Simulation summary

[PBEsol] TiSi3O8 in Immm, No. 71: avg. distance from Si to its 6 NNs = 1.804 Å